formula; space group; theory; remark; energy relative to the composition-weighted average of Ge2Sb2Se5 and Ge2Sb2S5 in their Cm forms [meV atom⁻¹]
Ge2Sb2SeS4; Cm; MACE-MPA-0 (machine-learned potential); doubtful: the cell and its end members may not have kept one structure; 4.853